V<sub>6</sub>CrHg<sub>2</sub> in I4/mmm
functional: DFT (r2SCAN)
magnetic moment per atom: 0.02 Bohr magnetons per atom

SrCa(O2)2 in C2, (100) surface
functional: DD-RSH-CAM, as a correction to r2SCAN
depth of the valence band maximum below the vacuum level from DD-RSH-CAM: 7.20 eV
E<sub>vac</sub> − E<sub>CBM</sub> (DD-RSH-CAM): -0.53 eV

Mg<sub>2</sub>Ir in I4/mmm, (001) surface
functional: learned potential, on a structure that it relaxed and DFT didn't
CO adsorption energy from a machine learning potential (structure relaxed with that potential, not DFT): -0.63 eV

K4TeSe in P4/mmm
functional: r2SCAN+rVV10
bulk modulus: 17 GPa

TiVC in R-3m, (10-17) surface
functional: DFT (r2SCAN)
vacuum work function: 4.14 eV

Ba<sub>6</sub>In<sub>2</sub>O<sub>9</sub> in I4/m
functional: DFT (r2SCAN)
bulk modulus: 57 GPa

Si39C41 in Cm
functional: hybrid DFT (HSE06)
D<sub>calc</sub>: 3.24 g/cm3

Sr<sub>3</sub>PbSe<sub>4</sub> in Cmcm
functional: DD-r2SCANH with spin-orbit coupling
calculated energy band gap: 0.98 eV